DFT results

We ran DFT-r2SCAN on Te-site-doped ZnTe (F-43m) with 5.6×10²⁰ N atoms per cm³ (3.12% of that sublattice) (periodic array of neutral dopants, at the undoped r2SCAN+rVV10 lattice, no spin-orbit coupling) (remark: the same calculation in HSE06 missed its lab check) and found that its calculated change in the band gap on doping (between the host-like band edges) is -0.448 eV.

When a substitutional barium impurity at the zinc site in S3 Se1 Zn4 in No. 215 (an ordered alloy) is calculated with DFT-r2SCAN, the unpaired electrons (charge +1) is 1 and the unpaired electrons (charge 0) is 0.0.

We ran PBEsol on r²SCAN+rVV10 geometries on a free-standing (110) film of 10 cation layers cut from rock salt (Fm-3m) AlN (2×2 cell, with 2 HF taken up on each face per 46 Å² cell) (remark: not checked against measurements) and found that its surface energy (mean of both faces, relative to the crystal and free HF at 0 K) is 0.75 J/m2, its energy relative to the bulk wurtzite (P63mc) phase and free HF at 0 K is 314.8 meV per cation, its energy of the crystal that it was cut from relative to the bulk wurtzite (P63mc) phase is 207.2 meV per cation and its energy change from the bare film (per HF taken up, negative if favorable) is -3.834 eV.

We ran r²SCAN+rVV10 on the ligand transfer F* + SnCl4 → Cl* + SnFCl3, which hands Cl to a top Zr atom (originally bonded to 6 F) on β-ZrF4(-111) surface (1.80 nm² cell) (remark: the saddle may be that of another motion) and found that its zero-point correction to the activation barrier (from the adsorbed state) is 0.01 eV and its zero-point correction to the transition-state energy (relative to the separated reactants) is 0.03 eV.

We ran r²SCAN+rVV10 on the reaction SnH3* + H* → SnH2* + H2(g) (elimination from an adsorbed fragment; the group's H leaves with the other site's H) at neighbouring atoms of two dimers in one row (Ge-SnH3 and Ge-H) on H-terminated Ge(001)-(2×1) except at the reaction site (2.56 nm² cell) (remark: not checked against measurements) and found that its reaction energy (to the separated products) is 0.48 eV, its reaction energy (to the adsorbed products, before desorption) is 0.43 eV and its desorption energy of the gaseous product is 0.06 eV.

We ran r²SCAN+rVV10//rev-vdW-DF2 on AlH(CH3) adsorbed on Al-terminated θ-CuAl2(001) precovered with 2.2 Me-amd per nm² (1.83 nm² cell, Me-amd: N,N'-dimethylacetamidinate) (remark: the same calculation in rev-vdW-DF2 missed its lab check on clean surfaces; the layer has a lower arrangement that the search missed) and found that its formation energy (against Al(s) and CH4(g)) is -0.10 eV.

When a substitutional gallium impurity at the silicon site complexed with a substitutional fluorine impurity at the carbon site in 4H-SiC in No. 186 (4H polytype, charge +1, spin 1/2, on the hexagonal site of Si and the quasi-cubic site of C, about C1 symmetry) is calculated with PBEsol on HSE06 geometries (remark: this charge is never the stable one), the net spin on all the C atoms is 0.24 electrons, the net spin on all the F atoms is 0.11 electrons, the net spin on all the Ga atoms is 0.07 electrons and the net spin on all the Si atoms is 0.58 electrons.

We ran RPBE//r²SCAN+rVV10 on the removal of one surface atom as SiI(g) on I-covered Si(111) at 5.2 I atoms/nm², starting from the clean (2×2) reconstruction with adatoms and rest atoms (1.53 nm² cell) (remark: not checked against measurements; a rebuilt layer, which a real surface needn't reach; an upper bound) and found that its removal energy (at the easiest site found, with any ligands taken from the surface) is 2.99 eV.

We ran r²SCAN with HSE06 band edges on Cr on Ga's site in luzonite Ga3AlAs4 in P-43m (an ordered alloy) (remark: less sure for a partly filled d or f shell; a charge may not be stable; this method missed its lab check) and found that its transition level above valence band (-1/-2) is 1.60 eV and its transition level below conduction band (-1/-2) is 0.07 eV.

When aqueous Si-O scission with H3PO4 as the etching species (Si(OH)3-OSiH3 cluster for SiO2) (2 further explicit waters, etchant at 1 mol/L, associative path) is calculated with B3LYP-D4/C-PCM (remark: this method missed its lab check), the Gibbs energy rise at 25 °C (between the two points that set ωB97M-V's barrier) is 68.9 kJ/mol.

When Si–N bond cleavage in the silicon nitride cluster model Si(NH2)2(OH)-N(SiH3)2 by HF with HCl in aqueous solution (3 further explicit waters, etchant at 1 mol/L, its parts already together, an alternative to the lowest path found, associative path) is calculated with ωB97M-V/C-PCM//B3LYP-D4 (remark: this method missed its lab check; ωB97M-V's Si-N barriers are far below those from measured etch rates), the Gibbs energy barrier at 25 °C (largest rise from the reactants or any minimum reached first) is 60.9 kJ/mol.

We ran ωB97X-D3(BJ) on the gas-phase ligand exchange InF3 + SiH2I2 → InF2I + SiH2FI and found that its reaction entropy at 298 K and 1 bar is 11.4 J/(mol K) and its zero-point contribution to the reaction enthalpy is 2.3 kJ/mol.

We ran r²SCAN+rVV10//rev-vdW-DF2 on the elementary step NH3* → NH2* + H* on the Rh(111) surface precovered by 2.5 Me-amd nm⁻² (1.57 nm² cell, Me-amd: N,N'-dimethylacetamidinate) (remark: the same calculation in rev-vdW-DF2 missed its lab check on clean surfaces' barriers; the slab's lower magnetic state isn't used; the clean surface's cell may differ in width) and found that its energy of the transition state less that on the clean surface, both relative to the gas is 0.22 eV.

When an O atom (bonded to 2 In and 1 Ga; 3.21 Å from the defect) at interstitial H (charge +1; as a hydroxyl; nearest metals Ga at 2.5 Å, In at 2.6 Å, Ga at 2.6 Å, In at 2.6 Å and Ga at 2.7 Å) in In-Ga-O in the amorphous phase (In:Ga at. ratio 1:5) is calculated with LAK on r²SCAN geometries (remark: such values missed their lab check; a learned potential made the glass), the quadrupole coupling C_Q of ¹⁷O is 5.22 MHz.

We ran harmonic transition-state theory on RPBE//rev-vdW-DF2 on the reaction AlH3(N(CH3)3)* → AlH3* + N(CH3)3* on Al-terminated Al3Ta(110) precovered with 17.9 Ta per nm² (1.4 nm² cell) (remark: a bond is so stretched that an adsorbate may be little more than its pieces; an adsorbed state may be short-lived; it may split as it lands; may be too fast, as any rise to the separated fragments isn't counted; further bonds break past the saddle) and found that its log10 of the forward rate constant in s⁻¹ (200 °C) is 4.2, its log10 of the forward rate constant in s⁻¹ (300 °C) is 5.8 and its log10 of the forward rate constant in s⁻¹ (400 °C) is 6.9.

We ran transition-state theory with Eckart tunneling on r²SCAN-D4//ωB97X-D3(BJ) on the gas-phase ligand exchange Rh(hfac)(CO)2 + Si2H6 → RhH(CO)2 + CF3C(O)CHC(CF3)OSiH2SiH3 (hfac: hexafluoroacetylacetonate) (remark: not checked against measurements) and found that its log10 of the rate constant in cm³ molecule⁻¹ s⁻¹ (100 °C, high-pressure limit) is -31.3, its log10 of the rate constant in cm³ molecule⁻¹ s⁻¹ (200 °C, high-pressure limit) is -27.8, its log10 of the rate constant in cm³ molecule⁻¹ s⁻¹ (300 °C, high-pressure limit) is -25.5 and its log10 of the rate constant in cm³ molecule⁻¹ s⁻¹ (400 °C, high-pressure limit) is -23.9.